## Sc<sub>2</sub>MgPd<sub>2</sub> (space group P4/mbm)
r2SCAN results
absorption of a small sphere in water (400 to 700 nm): 24 μm²/μm³
absorption of a small sphere in water (700 to 1350 nm): 5.7 μm²/μm³